{"compound": "rock-salt TiN", "space_group": "Fm-3m", "system": "Cl on N's site", "method": "DFT-r2SCAN", "remark": "not checked against measurements", "relaxation volume [Å³]": 11.9, "slope of the formation energy with tensile biaxial strain in the (001) plane [meV/%]": -345, "slope of the formation energy with tensile strain under uniaxial stress along [100] [meV/%]": -142}
{"compound": "low-density a-InGaZnO4 (ρ = 5.24 g/cm³)", "system": "Zn atom (bonded to 3 O at 1.86 to 1.93 Å), no defects, quench #1", "method": "HSE06 on r²SCAN geometries", "remark": "such values missed their lab check; a learned potential made the glass", "quadrupole coupling C_Q of ⁶⁷Zn [MHz]": 50.9}
{"compound": "ruthenium monoaluminide (RuAl)", "space_group": "Pm-3m", "system": "freestanding 1.05-nm-thick (110)-oriented thin film, 5 atomic layers thick, top surface covered by an ordered oxygen overlayer at 7.9 atoms nm⁻²", "method": "RPBE on rescaled r²SCAN geometries", "remark": "functionals differ widely on its moments", "density of states at the Fermi level (per atom of the conductor) [states/(eV atom)]": 1.11}
{"compound": "nitrogen incorporated in place of oxygen in an amorphous In-Zn-O network (In-to-Zn ratio of 2 to 1)", "system": "In–O bond distances of 2.05, 2.11 and 2.13 Å at this oxygen site before the defect is introduced", "method": "HISS", "remark": "a learned potential made the glass; not checked against measurements, and a related check on crystals missed; one site in one model", "reaction energy of filling the O vacancy (negative if favourable) (from ½N2, charge 0 when empty and -1 when filled, Fermi level at the conduction band minimum) [eV]": 0.25, "reaction energy of filling the O vacancy (negative if favourable) (from ½N2, charge +2 when empty and -1 when filled, Fermi level at the conduction band minimum) [eV]": 0.25}
{"compound": "an isolated pair of neutral He and Sc atoms", "system": "lowest electronic state found", "method": "scalar-relativistic r²SCAN", "highest occupied orbital energy (3.25 Å apart) [eV]": -3.63, "highest occupied orbital energy (3.5 Å apart) [eV]": -3.65}
{"compound": "HfO2 on Si(001) with a nitrided SiO2 interfacial layer", "system": "Si atom (bonded to 1 O at 1.72 Å and 2 Si at 2.44 Å; 0.0 Å from the defect's centre; at the Si/SiO2 interface at the channel's upper face) at a Si dangling bond (backed by two Si and one O) (charge -1; at the Si/SiO2 interface at the channel's upper face) in a stack", "method": "PBEsol ΔSCF on HSE06 geometries", "remark": "atoms' shifts narrowly missed their lab check; one small model of the interface; the frozen core made Si's shifts 12% too large in test molecules", "core-level Si 2p binding-energy shift (relative to the same atom without the defect) [eV]": -1.33, "initial-state part of the Si 2p shift (relative to the same atom without the defect) [eV]": -1.00, "final-state (screening) part of the Si 2p shift (relative to the same atom without the defect) [eV]": -0.33}
{"compound": "nickel disilicide (NiSi2)", "space_group": "Fm-3m", "system": "B substitutional on Si (BSi)", "method": "DFT-r2SCAN", "remark": "not checked against measurements; the real crystal may never be dilute in its defects", "formation energy relative to that of B's most stable site (extreme Ni-rich limit, where a native defect costs no energy) [eV]": 0.00, "formation energy relative to that of B's most stable site (extreme Si-rich limit, where a native defect costs no energy) [eV]": 1.13, "formation energy relative to that of B's most stable site (chemical potentials midway between their two extremes) [eV]": 0.01}
{"compound": "gas-phase dissociation Sn(dmamp) → Sn + dmamp", "system": "dmamp: 1-dimethylamino-2-methyl-2-propoxo", "method": "PBE0-D3(BJ)//ωB97X-D3(BJ)", "remark": "not checked against measurements; an atom's spin-orbit lowering may be too small", "bond dissociation energy at 0 K [eV]": 3.58}
{"compound": "aqueous Si-N bond scission in Si(NH2)2(OH)-NHSiH3 (a cluster representing silicon nitride) by H3PO4 in the presence of H3O⁺", "system": "3 additional explicit water molecules, 1 M preassociated etchant, associative pathway", "method": "r²SCAN-D4/SMD//B3LYP-D4", "remark": "this method missed its lab check; no saddle was found, so a constrained structure stands in for it", "Gibbs energy of the fourth transition state relative to the separated reactants (Si-N breaks, 25 °C) [kJ/mol]": -51.1}
{"compound": "CaCu5-type YCu5", "space_group": "P6/mmm", "method": "DFT-HSE06", "remark": "not checked against measurements", "product ρλ of resistivity and mean free path (constant mean free path, along a) [×10⁻¹⁶ Ω m²]": 13.4, "product ρλ of resistivity and mean free path (constant mean free path, along c) [×10⁻¹⁶ Ω m²]": 6.27, "product ρλ of resistivity and mean free path (constant mean free path, averaged over directions) [×10⁻¹⁶ Ω m²]": 9.70}
{"compound": "the aqueous cleavage of the Si-N bond of Si(NH2)2F-NHSiH3 (a cluster model of silicon nitride) by HF", "system": "no further explicit waters, etchant at 1 mol/L, associative path", "method": "ωB97M-V/SMD//B3LYP-D4", "remark": "this method missed its lab check; probably overstates the barrier, as another protonated group would leave first; ωB97M-V's Si-N barriers are far below those from measured etch rates", "Gibbs energy barrier at 25 °C (largest rise from the reactants or any minimum reached first, even off the path) [kJ/mol]": 126.1, "log10 of the Eyring rate per bond in s⁻¹ (25 °C, 1 mol/L of etchant)": -9.3, "log10 of the second-order Eyring rate constant per bond in L mol⁻¹ s⁻¹ (25 °C, dilute limit)": 4.2}
{"compound": "hydroxylated (111) surface of bixbyite In2O3 with a bridging OH density of 3.4 nm⁻²", "system": "band of the symmetric Si-C stretch of CH3 bonded to Si (one mode per cell) at the reacting site after the step O-H* + SiMe3(NMe2) → O-SiMe3* + HNMe2, 1.8 nm² supercell", "method": "r²SCAN+rVV10", "remark": "the product may have lower forms", "mean length of the stretching bonds [Å]": 1.873}
{"compound": "atomic H adsorbed on Ir(111) precovered with 2.5 (EtCp) per nm²", "system": "1.61 nm² cell", "method": "rev-vdW-DF2", "shortest bond from adsorbate H to surface Ir [Å]": 1.60}
{"compound": "zincblende Al0.75Sc0.25N containing substitutional Mg (4.17 at.%, cation basis) and O (4.17 at.%, anion basis)", "system": "stress-free, Al34Sc12Mg2N46O2 SQS supercell, one configuration", "method": "r²SCAN+rVV10", "effective coordination number of Al": 4.0, "mean bond length of Al [Å]": 1.906, "effective coordination number of Sc": 4.0, "mean bond length of Sc [Å]": 2.061, "effective coordination number of Mg": 4.0, "mean bond length of Mg [Å]": 2.038}
{"compound": "nitrogen incorporated in place of oxygen in an amorphous In-Zn-O network (In-to-Zn ratio of 1 to 1)", "system": "on a threefold O site with Zn (1.86, 1.88 Å) and In (2.07 Å) neighbors in the defect-free host, Fermi energy at the conduction band edge, with respect to ½N2 and ½O2", "method": "DFT-HSE06", "remark": "a learned potential made the glass; not checked against measurements, and a related check on crystals missed; one site in one model", "formation energy (charge +1) [eV]": 5.14, "formation energy (charge -1) [eV]": 4.18}
{"compound": "third transition state in the aqueous cleavage of the B-O bond of B(OH)2-OSi(OH)3 (a cluster model of borosilicate glass) by water (helped by NH4⁺)", "system": "3 further explicit waters, etchant at 1 mol/L, associative path; at this point: B-O breaks and H transfer", "method": "ωB97M-V/SMD//B3LYP-D4", "B-O Wiberg bond order (bond to the leaving group)": 0.55, "intrinsic atomic orbital charge on the central B [e]": 0.89, "intrinsic atomic orbital charge on the leaving O [e]": -0.85}